Calculated properties

| Formula | System | Theory | Isotropic ¹³C hyperfine coupling a [MHz] | Axial ¹³C hyperfine coupling b (A∥ = a + 2b) [MHz] | Net spin on the atom (in its Voronoi cell) [electrons] |
|---|---|---|---|---|---|
| 4H-SiC | rhenium on the silicon site (Re_Si), 4H polytype, charge +2, spin 1/2, on the quasi-cubic site of Si, about C1 symmetry, nucleus: C with 3 Si at 1.92 to 1.96 Å and 1 Re at 1.95 Å, 1.95 Å from the atom with the most spin | PBEsol on HSE06 geometries | -10.7 | 3.39 | 0.038 |